First-principles data

| Formula | Space group | Case | Functional | Remark | γ_surf [J/m2] |
|---|---|---|---|---|---|
| Zn4SSe2Te | P3m1 | (11-20) surface, 8.0 Å film | LDA | doubtful: it includes the strain energy of another functional's geometry | 0.4 |